Relaxed structures from a DFT study of a recoiling Ga atom in InGaAs2; CuAu-ordered zinc blende structure, bonded to 4 As, 144-atom cell at 0 K, 55° from pointing at a bonded neighbour, on a line that passes 1.9 Å from the As atom 4.6 Å ahead

They can include metastable forms, forms that only their symmetry keeps from distorting, and reference structures, such as a clean host or a free molecule. Many lattices were held, and may come from another functional. Learned potentials proposed many of the starting structures, and made any amorphous part.

A supercell after a recoil (72 As, 36 Ga and 36 In atoms), relaxed in r2SCAN:
144
Lattice="12.4592 0 11.8422 0 12.4592 11.8422 -12.4592 0 11.8422" pbc="T T T"
As 2.102 0.021 4.381
In -4.139 0.013 6.016
In 0.046 0.008 5.975
In 0.039 4.159 5.973
As 4.142 2.084 7.489
As -4.153 2.078 7.614
As 0 2.084 7.575
As -0.005 6.232 7.582
Ga 6.231 2.081 8.774
Ga 2.104 2.084 8.892
Ga 2.071 6.258 8.939
Ga -6.228 2.079 9.003
Ga -2.063 2.08 8.967
Ga -2.074 6.216 8.959
As -10.345 0.006 10.324
As -2.102 0.003 10.32
As 2.034 0.009 10.266
As 6.232 0.029 10.308
As 10.433 0.008 10.27
As 6.23 4.133 10.309
As -2.108 4.154 10.327
As 2.035 4.155 10.272
As -2.07 8.302 10.313
As 2.076 8.319 10.313
As -6.222 0.021 10.374
As -6.233 4.139 10.373
Ga 6.233 2.079 11.887
In -0.028 4.164 11.906
In 4.045 4.282 11.902
In -4.136 8.253 11.919
In 0.003 8.312 11.915
In 4.142 8.37 11.92
In 0.037 12.455 11.905
In -8.307 0.116 12
In -4.137 0.117 11.997
In -8.317 4.041 11.997
In -4.15 4.043 12.001
As -0.024 2.078 13.49
As 4.182 2.076 13.476
As 8.281 2.085 13.476
As -4.174 6.205 13.519
As -0.006 6.236 13.511
As 4.155 6.287 13.536
As 0.012 10.385 13.512
As -8.126 2.083 13.682
As -4.328 2.076 13.682
Ga -10.288 2.085 14.798
Ga -2.167 2.078 14.797
Ga 1.953 2.082 14.919
Ga 10.512 2.078 14.918
Ga -2.101 6.213 14.868
Ga 6.232 6.24 14.897
Ga 2.058 6.251 14.881
Ga -2.053 10.37 14.88
Ga 2.106 10.407 14.87
Ga 6.232 2.08 14.982
Ga -6.233 6.168 14.959
As -6.223 0.183 16.021
As -6.232 3.977 16.022
As -2.095 0.015 16.224
As -10.362 4.147 16.224
As -2.096 4.141 16.223
As 2.081 4.163 16.237
As 10.38 4.162 16.234
As -6.231 8.313 16.236
As -2.081 8.297 16.241
As 2.084 8.323 16.242
As 6.234 8.305 16.24
As -2.074 12.458 16.237
As 6.231 4.175 16.266
In -8.181 4.188 17.714
In -4.278 4.18 17.712
In 4.284 12.443 17.712
In -0.039 0.007 17.817
In -0.039 4.157 17.816
In -8.295 8.318 17.842
In -4.165 8.316 17.839
In 0.001 8.313 17.829
In 4.167 8.304 17.841
In 8.3 8.301 17.844
In 4.141 0.015 17.859
In 4.143 4.149 17.863
In 8.32 4.146 17.862
As -4.139 2.079 19.332
As 0.003 2.082 19.417
As -8.316 6.207 19.417
As -4.146 6.204 19.415
As 0.007 6.232 19.42
As 4.155 6.233 19.445
As 8.306 6.229 19.444
As -8.301 10.39 19.442
As -4.153 10.388 19.441
As -0.004 10.392 19.42
As 4.15 10.418 19.416
As 8.319 10.413 19.417
As 4.157 2.081 19.456
Ga -2.1 2.081 20.734
Ga -6.23 6.386 20.711
Ga 6.233 10.232 20.711
Ga 2.066 2.082 20.809
Ga 2.075 6.218 20.799
Ga 6.231 6.172 20.818
Ga -2.07 6.258 20.777
Ga -10.379 10.403 20.799
Ga -6.227 10.449 20.817
Ga -2.075 10.401 20.796
Ga 2.073 10.364 20.777
Ga 10.392 10.364 20.78
As -2.033 4.155 22.109
As 2.105 4.157 22.165
As -2.073 8.319 22.153
As 2.073 8.304 22.153
As 6.23 8.267 22.178
As -6.227 8.353 22.176
In 0.028 4.167 23.746
In -4.041 4.286 23.741
In 4.042 12.338 23.738
In 8.423 12.34 23.739
In -0.027 12.453 23.745
In 0 8.312 23.753
In 4.138 8.252 23.761
In -4.138 8.371 23.761
As 0.029 2.082 25.332
As 0.008 6.238 25.35
As 4.171 6.205 25.358
As -4.15 6.29 25.378
As 4.152 10.334 25.376
As 8.309 10.336 25.376
As -8.28 10.415 25.363
As -4.168 10.415 25.36
As -0.006 10.384 25.352
Ga 2.102 6.215 26.708
Ga -2.054 6.252 26.722
Ga -2.099 10.405 26.711
Ga 2.056 10.369 26.721
Ga 6.23 10.38 26.736
Ga -6.223 10.449 26.804
As -2.078 8.322 28.085
As 2.082 8.298 28.084
As 6.231 12.444 28.106
As 2.08 12.458 28.077
In -4.277 12.435 29.558
In 0.003 8.312 29.673
As 0.009 10.392 31.266
